Computed values

ScAlN2(110) [wurtzite (10-10)] with a cubic cesium lead bromide (110) overlayer, coincidence cell 2 was studied in r2SCAN+rVV10 with HSE06 band edges, where its band offset VBM(film) − VBM(substrate) equals 1.45 eV and its band offset CBM(film) − CBM(substrate) equals -1.74 eV. copper cadmium germanium selenide (001) with a BaZrN2(001) overlayer was studied in r2SCAN+rVV10 with HSE06 band edges, where its band offset VBM(film) − VBM(substrate) equals 0.657 eV and its band offset CBM(film) − CBM(substrate) equals 1.81 eV. silver gallium telluride (101) with a magnesium chloride (0001) overlayer was studied in r2SCAN+rVV10 with HSE06 band edges, where its band offset VBM(film) − VBM(substrate) equals -3.92 eV and its band offset CBM(film) − CBM(substrate) equals 2.03 eV. R-3m Ba3P2O8(0001) on P42/mnm SnO2(101) was studied in r2SCAN+rVV10 with HSE06 band edges, where its band offset VBM(film) − VBM(substrate) equals 2.13 eV and its band offset CBM(film) − CBM(substrate) equals 6.34 eV. Within r2SCAN+rVV10 with HSE06 band edges, indium antimonide (110) with an yttrium fluoride (111) overlayer is found to have a band offset VBM(film) − VBM(substrate) of -6.37 eV and a band offset CBM(film) − CBM(substrate) of 3.85 eV. lead sulfide (111) with a rhombohedral alumina(0001) overlayer was studied in r2SCAN+rVV10 with HSE06 band edges, where its band offset VBM(film) − VBM(substrate) equals -3.99 eV and its band offset CBM(film) − CBM(substrate) equals 3.76 eV. mercuric fluoride (110) with a cubic zinc sulfide (110) overlayer was studied in r2SCAN+rVV10 with HSE06 band edges, where its band offset VBM(film) − VBM(substrate) equals 2.14 eV and its band offset CBM(film) − CBM(substrate) equals 3.06 eV. As measured, the interface of Si with GaSb has a valence band offset of 0.05 eV (Si's edge is the higher, photoemission) and a conduction band offset of 0.49 eV (Si's edge is the higher, (110) face, amorphous Si on GaSb(110), staggered gaps, photoemission). Fd-3m Si(100) on F-43m GaSb(100) was studied in r2SCAN+rVV10 with HSE06 band edges, where its band offset VBM(film) − VBM(substrate) equals -0.392 eV and its band offset CBM(film) − CBM(substrate) equals 0.110 eV. magnesium silicide (110) with a zirconium trisulfide (001) overlayer was studied in r2SCAN+rVV10 with HSE06 band edges, where its band offset VBM(film) − VBM(substrate) equals -1.05 eV and its band offset CBM(film) − CBM(substrate) equals 0.382 eV. rhombohedral alumina(0001) with a RbYS2(0001) overlayer was studied in r2SCAN+rVV10 with HSE06 band edges, where its band offset VBM(film) − VBM(substrate) equals 2.53 eV and its band offset CBM(film) − CBM(substrate) equals -2.45 eV. Within r2SCAN+rVV10 with HSE06 band edges, P-43m Cu3VSe4(110) on Fd-3m Si(100), fit 3 is found to have a band offset VBM(film) − VBM(substrate) of -0.542 eV and a band offset CBM(film) − CBM(substrate) of 0.0394 eV. Within r2SCAN+rVV10 with HSE06 band edges, I-43d Bi4Ge3O12(110) on F-43m InP(110) is found to have a band offset VBM(film) − VBM(substrate) of -1.73 eV and a band offset CBM(film) − CBM(substrate) of 1.47 eV. bismuth tantalate (010) with a cadmium diphosphide (100) overlayer was studied in r2SCAN+rVV10 with HSE06 band edges, where its band offset VBM(film) − VBM(substrate) equals 2.03 eV and its band offset CBM(film) − CBM(substrate) equals -0.0657 eV. Pnma Sb2Se3(100) on C2/m Gd3BiO3(100) was studied in r2SCAN+rVV10 with HSE06 band edges (remark: 4f levels left out), where its band offset VBM(film) − VBM(substrate) equals -1.94 eV and its band offset CBM(film) − CBM(substrate) equals -1.22 eV. silicon(110) with a CaPdF6(01-12) overlayer was studied in r2SCAN+rVV10 with HSE06 band edges, where its band offset VBM(film) − VBM(substrate) equals -3.12 eV and its band offset CBM(film) − CBM(substrate) equals 0.196 eV. Within r2SCAN+rVV10 with HSE06 band edges, beryllium telluride (110) with a zinc thioaluminate (110) overlayer is found to have a band offset VBM(film) − VBM(substrate) of -2.21 eV and a band offset CBM(film) − CBM(substrate) of -1.18 eV.